Compound  Space group  System  Method  Remark  Result
β-Si$_{3}$N$_{4}$(0001) (NH$_{2}$: 6.0 nm⁻², NH: 6.0 nm⁻²)  -  band of the symmetric N-H stretch of hydrogen-bonded NH2 bonded to Hf and Si (one mode per cell) at the reacting site after the step N-H* + HfI4 → N-HfI3* + HI, cell area 1.5 nm²  rev-vdW-DF2  such values missed their lab check in r2SCAN+rVV10; the product may have lower forms  harmonic wavenumber 3289 cm⁻¹
bare buckled-dimer Ge(100)-p(2×2) surface  -  band of the Ge-N stretch of N bonded to two C and Ge (one mode per cell) at the reacting site after the step SiMe3(NMe2) → SiMe3* + NMe2*, cell area 1.3 nm²  PBEsol  the product may have lower forms  harmonic wavenumber 532 cm⁻¹
zinc-blende GaP  F-43m  P on Ga's site, charge 0, C3v symmetry, local vibrational mode: the highest of 3, 2-fold degenerate  r²SCAN  -  harmonic wavenumber 449 cm⁻¹; harmonic frequency calculated in the 64-atom host supercell with one k-point 455 cm⁻¹
amorphous InGaZnO$_{4}$ surface model (OH coverage = 6.9 nm⁻²)  -  band of the Al-O stretch of OH bonded to Al and Zn (mixed with the Al-O stretch of OH bonded to Al and In; one mode per cell) at the reacting site after the step O-AlCl2* + H2O → O-AlCl(OH)* + HCl (earlier: AlCl3 monomer binds at O-H and loses Cl as HCl), cell area 1.2 nm²  PBEsol  such values missed their lab check in r2SCAN+rVV10; one small patch, and a learned potential made the glass; the product may have lower forms  harmonic wavenumber 661 cm⁻¹